Calculated properties

According to r²SCAN, an O atom (bonded to 3 In and 1 Zn; 3.05 Å from the defect) at an O vacancy holding one H (charge +1; as H on metal; the missing O was bonded to 3 In and 1 Ga; nearest metals Ga at 1.9 Å, In at 2.3 Å, In at 2.4 Å, In at 2.5 Å and In at 3.0 Å) in low-density non-crystalline InGaZnO4 (mass density 5.53 g/cm³) (remark: such values missed their lab check; a learned potential made the glass) has an electric quadrupole coupling constant C_Q of the O-17 nucleus of -1.14 MHz and an asymmetry parameter η of the electric field gradient tensor of 0.67.